Simulation summary

Cs2PSe5 (space group P-1) | r²SCAN+rVV10 | average Bader volume per Cs atom 39.4 Å3 | average Bader volume per P atom 15.4 Å3 | average Bader volume per Se atom 36.5 Å3
Ga3Ni2La5 (space group Cmcm) | r2SCAN meta-GGA | average Bader volume per La atom 26.5 Å3 | average Bader volume per Ni atom 17.5 Å3 | average Bader volume per Ga atom 27.2 Å3
CuGe13Si17P (space group Pm) | r2SCAN meta-GGA | average Bader volume per Cu atom 15.5 Å3 | average Bader volume per Ge atom 22.7 Å3 | average Bader volume per Si atom 19.7 Å3 | average Bader volume per P atom 22.6 Å3
CaPtSb (space group Pnma) | r2SCAN meta-GGA | average Bader volume per Ca atom 13.6 Å3 | average Bader volume per Pt atom 27.8 Å3 | average Bader volume per Sb atom 25.6 Å3